Computed values

1. gaseous Al(N(CH3)2)2(CH3), 10 Pa in 100 Pa of N2: unimolecular rate theory on ωB97M(2)//PBE0-D3(BJ) (remark: the same calculation in ωB97M-V missed its lab check on main-group rates) lg(k/s⁻¹) at 400 °C, total for one-step unimolecular decomposition -0.8